tetragonal strontium magnesium molybdate, for T = 300 K by r²SCAN => cubic force at classical thermal amplitudes (% of harmonic) 15, percent 4-phonon contribution to τ⁻¹ of heat-carrying phonons 18, percentage of lattice thermal conductivity from wave-like tunnelling 19
monoclinic Ga3AsSe3 (Cm, no. 8), for T = 600 K by r2SCAN+rVV10 => cubic force at classical thermal amplitudes (% of harmonic) 24, percent 4-phonon contribution to τ⁻¹ of heat-carrying phonons 25, percentage of lattice thermal conductivity from wave-like tunnelling 3
monoclinic Mn2CoO6 (C2/m, no. 12), for T = 300 K by r2SCAN+U+rVV10 => cubic force at classical thermal amplitudes (% of harmonic) 12, percent 4-phonon contribution to τ⁻¹ of heat-carrying phonons 4, percentage of lattice thermal conductivity from wave-like tunnelling 0.00
orthorhombic ThSm2S5 (Pnma, no. 62), for T = 300 K by r²SCAN => cubic force at classical thermal amplitudes (% of harmonic) 16, percent 4-phonon contribution to τ⁻¹ of heat-carrying phonons 5, percentage of lattice thermal conductivity from wave-like tunnelling 14
B-type aluminum metaphosphate, for T = 300 K by r²SCAN => cubic force at classical thermal amplitudes (% of harmonic) 12, percent 4-phonon contribution to τ⁻¹ of heat-carrying phonons 22, percentage of lattice thermal conductivity from wave-like tunnelling 16
tetragonal IrSnCrO6 (P4_2nm, no. 102), for T = 300 K by r2SCAN+U => cubic force at classical thermal amplitudes (% of harmonic) 13, percent 4-phonon contribution to τ⁻¹ of heat-carrying phonons 2, percentage of lattice thermal conductivity from wave-like tunnelling 1
tetragonal MgCu2SiSe4 (I-42m, no. 121), for T = 600 K by r²SCAN => cubic force at classical thermal amplitudes (% of harmonic) 29, percent 4-phonon contribution to τ⁻¹ of heat-carrying phonons 27, percentage of lattice thermal conductivity from wave-like tunnelling 8
orthorhombic MoScO4 (Pbcn, no. 60), for T = 300 K by r2SCAN+U => cubic force at classical thermal amplitudes (% of harmonic) 15, percent 4-phonon contribution to τ⁻¹ of heat-carrying phonons 3, percentage of lattice thermal conductivity from wave-like tunnelling 10